Computed values

Compound & Case & Method & Remark & Binding energy (positive if bound) relative to interstitial H 5.8 Å into the Al0.25Ga0.75N (Fermi level at the VBM of Al0.25Ga0.75N) [eV] & Binding energy (positive if bound) relative to interstitial H 5.8 Å into the Al0.25Ga0.75N (Fermi level at mid-gap of Al0.25Ga0.75N) [eV] \\
\hline
O on N's site with added H near the interface of Si3N4 on the polar faces of Al0.25Ga0.75N & depth 4.1 Å in Al₀.₂₅Ga₀.₇₅N from interface 1 between metal-polar (0001) Al₀.₂₅Ga₀.₇₅N and Si₃N₄ & r2SCAN meta-GGA & one site in one model; the passivant doesn't stay bonded at the defect; its depth differs with its charge; not checked against measurements & -1.17 & -1.17 \\